{"formula": "initially bare Si(100), with buckled dimers (p(2×2)), then modified (added F: 13.5 per nm²)", "case": "recoil ejection of F from the surface, kick along the outward normal to the F atom, which has 1 F-Si bond to the surface and is outermost, 1.18 nm² cell at 0 K", "xc": "r2SCAN", "remark": "Bader's method divides the host's own bonds unreliably", "average net atomic charge (Bader) per Si atom bonded to it before the recoil is applied [e]": 0.98}